{"compound": "MoPt2-type Pt2W", "system": "(013) surface plane", "method": "RPBE", "work function [eV]": 5.06}
{"compound": "Ti3Zn2N", "space_group": "P4132", "system": "(110) surface", "method": "r2SCAN+rVV10", "work function [eV]": 4.04}
{"compound": "Cu3BSe4", "space_group": "I-42m, no. 121", "system": "(102) surface plane", "method": "r2SCAN", "work function [eV]": 5.59}
{"compound": "CoFe5", "space_group": "Cmmm, no. 65", "system": "(131) surface plane", "method": "r2SCAN", "work function [eV]": 4.93}
{"compound": "Ti8Si", "space_group": "C2/m, no. 12", "system": "(31-3) surface plane", "method": "PBEsol", "work function [eV]": 3.92}
{"compound": "TaRaSe3", "space_group": "P63/mmc, no. 194", "system": "(21-30) surface plane", "method": "r2SCAN+rVV10", "work function [eV]": 3.58}
{"compound": "AlNi2", "space_group": "P-3m1, no. 164", "system": "(0001) surface plane, treated as non-magnetic", "method": "r2SCAN", "work function [eV]": 4.17}
{"compound": "PdTe", "space_group": "P42/m", "system": "(100) surface", "method": "r2SCAN", "work function [eV]": 4.98}
{"compound": "CuZrHfSi4", "space_group": "Cmcm, no. 63", "system": "(041) surface plane", "method": "r2SCAN", "work function [eV]": 4.84}
{"compound": "SnGaCo2", "space_group": "Fm-3m, no. 225", "system": "(211) surface plane", "method": "r2SCAN", "work function [eV]": 4.60}
{"compound": "In2SbSe", "space_group": "P4/mmm, no. 123", "system": "(210) surface plane", "method": "r2SCAN+rVV10", "work function [eV]": 4.43}
{"compound": "Ta2Mo3", "space_group": "I4/mmm", "system": "(103) surface", "method": "r2SCAN", "work function [eV]": 4.26}
{"compound": "Th3OsTe2", "space_group": "C2/m", "system": "(131) surface", "method": "r2SCAN+rVV10", "work function [eV]": 3.36}
{"compound": "Bi3Ag", "space_group": "Imm2, no. 44", "system": "(010) surface plane", "method": "r2SCAN+D4", "work function [eV]": 4.04}
{"compound": "BeCoTa4", "space_group": "I422, no. 97", "system": "(112) surface plane, treated as non-magnetic", "method": "r2SCAN", "work function [eV]": 4.16}
{"compound": "In5Bi3", "space_group": "I4/mcm", "system": "(310) surface", "method": "r2SCAN+rVV10", "work function [eV]": 4.17}
{"compound": "BaAg3Cd2", "space_group": "P6/mmm", "system": "(30-31) surface", "method": "r2SCAN", "work function [eV]": 3.23}
{"compound": "In4Rh2Zr5", "space_group": "Pbam, no. 55", "system": "(120) surface plane", "method": "r2SCAN", "work function [eV]": 3.99}
{"compound": "In4CdCu", "space_group": "P4/mcc, no. 124", "system": "(100) surface plane", "method": "r2SCAN", "work function [eV]": 4.16}
{"compound": "ZnCoSb2", "space_group": "P-3m1, no. 164", "system": "(01-12) surface plane, treated as non-magnetic", "method": "r2SCAN", "work function [eV]": 4.65}
{"compound": "SmMgIn", "space_group": "P-62m", "system": "(30-31) surface", "method": "r2SCAN", "work function [eV]": 3.65}
{"compound": "IrSr2O4", "space_group": "I4/mmm, no. 139", "system": "(100) surface plane", "method": "r2SCAN", "work function [eV]": 3.79}
{"compound": "Mo2VTi2", "space_group": "R-3m, no. 166", "system": "(01-15) surface plane", "method": "PBEsol", "work function [eV]": 4.59}
{"compound": "Au7Ag", "space_group": "Fm-3m, no. 225", "system": "(110) surface plane", "method": "r2SCAN+rVV10", "work function [eV]": 5.01}
{"compound": "Nb5Si3", "space_group": "I4/mcm, no. 140", "system": "(112) surface plane", "method": "PBEsol", "work function [eV]": 3.77}
{"compound": "Th5GeS4", "space_group": "Immm", "system": "(010) surface", "method": "r2SCAN", "work function [eV]": 2.54}
{"compound": "ZrMoSi", "space_group": "Pnma", "system": "(210) surface", "method": "r2SCAN", "work function [eV]": 4.32}
{"compound": "InPdSr", "space_group": "Pnma, no. 62", "system": "(112) surface plane", "method": "r2SCAN+rVV10", "work function [eV]": 3.30}
{"compound": "TiZr2N3", "space_group": "Immm, no. 71", "system": "(103) surface plane", "method": "PBEsol", "work function [eV]": 2.49}
{"compound": "Zn2AuAg", "space_group": "Fm-3m, no. 225", "system": "(331) surface plane", "method": "r2SCAN", "work function [eV]": 4.46}
{"compound": "MoTa4C4", "space_group": "I4/m, no. 87", "system": "(001) surface plane", "method": "r2SCAN", "work function [eV]": 3.72}
{"compound": "In5PdPr", "space_group": "P4/mmm, no. 123", "system": "(112) surface plane", "method": "r2SCAN", "work function [eV]": 4.04}